Q: What does BEEF-vdW give for rhombohedral Al6Se3S2 (space group #166) (fixed In6Se3S2 cell)?
A: The electronic DOS in a window of about ±0.4 eV centered on the Fermi energy is 0.186 states/eV per atom.

Task: estimate the HSE12 result for HfZr3Si8 (space group Cm) (Cm order).
Answer: electronic DOS in a window of about ±0.4 eV centered on the Fermi energy 0.208 states/eV per atom

Q: What does SCAN+rVV10 give for tetragonal Ru2PO5 (space group #141)?
A: The electronic DOS in a window of about ±0.4 eV centered on the Fermi energy is 0.170 states/eV per atom.

Task: estimate the PBEsol result for orthorhombic Ti6Cr5Al (space group #71).
Answer: electronic DOS in a window of about ±0.4 eV centered on the Fermi energy 1.382 states/eV per atom, near-EF spin polarization -16.50 % and largest on-site spin moment 0.830 Bohr magnetons

Task: estimate the MS-B86bl result for orthorhombic TaTiIr10 (space group #47) (-2% (001) biaxial strain).
Answer: electronic DOS in a window of about ±0.4 eV centered on the Fermi energy 0.733 states/eV per atom

Q: What does PBEsol give for orthorhombic Os4O5 (space group #63) (fixed Fe4O5 cell)?
A: The electronic DOS in a window of about ±0.4 eV centered on the Fermi energy is 0.735 states/eV per atom.

Q: What does PBEsol give for Sn3Mn3Se2Te4 (space group P3m1)?
A: The electronic DOS in a window of about ±0.4 eV centered on the Fermi energy is 0.488 states/eV per atom, the near-EF spin polarization is -30.58 % and the largest on-site spin moment is 4.094 Bohr magnetons.

Q: What does r2SCAN give for orthorhombic TaAlRu (space group #51)?
A: The electronic DOS in a window of about ±0.4 eV centered on the Fermi energy is 0.581 states/eV per atom, the Voigt–Reuss–Hill shear modulus is 80.09 GPa, the polycrystalline Young's modulus (Hill) is 211.3 GPa, the ν_VRH is 0.319, the aggregate compressional wave velocity VP is 5.221 km s⁻¹ and the S-wave velocity of the polycrystalline material is 2.690 km s⁻¹.

Task: estimate the r2SCAN result for Ba3ScCa2O9 (space group P-3m1).
Answer: electronic DOS in a window of about ±0.4 eV centered on the Fermi energy 1.288 states/eV per atom

Q: What does PBEsol give for orthorhombic Sc3Hf2TiIr6 (space group #65)?
A: The electronic DOS in a window of about ±0.4 eV centered on the Fermi energy is 0.603 states/eV per atom.

Task: estimate the r2SCAN result for monoclinic BiMnO3 (bismuth manganite) (space group #15) (ferromagnetic).
Answer: electronic DOS in a window of about ±0.4 eV centered on the Fermi energy 0.105 states/eV per atom, near-EF spin polarization 100 % and largest on-site spin moment 4.120 Bohr magnetons
Experimentally, BiMnO3 (monoclinic perovskite, C2) has an ordered moment of 3.2 μB (for Mn, 20 K, neutron powder diffraction).

Q: What does PBEsol give for rhombohedral Ag6SeO6 (space group #148) ((11-20) biaxial strain, ε∥ = +2%, ε⊥ = 0)?
A: The electronic DOS in a window of about ±0.4 eV centered on the Fermi energy is 0.246 states/eV per atom, the strain energy is 4.673 meV/atom and the average in-plane stress (σxx + σyy)/2 (tensile > 0) is 2.934 GPa.